Simulation summary

| crystal | system | functional | remark | activation barrier for ferroelectric switching [meV per formula unit] | energy of the switched state referenced to the as-built state, dopants staying on the same sites [meV per formula unit] | c-axis spontaneous polarization, half the polarization change on switching [μC cm⁻²] |
|---|---|---|---|---|---|---|
| Sc-substituted polar orthorhombic HfO$_{2}$ with Sc on 6.25% of cation sites and 1.56% of the O sites vacant to compensate it | (111)-oriented film at 0% epitaxial strain, biaxial, one Hf$_{30}$Sc$_{2}$O$_{63}$ special quasirandom structure, uniform switching in which polar layers become spacers and vice versa | DFT-r2SCAN | not checked against measurements | 69.5 | 11.8 | 48.8 |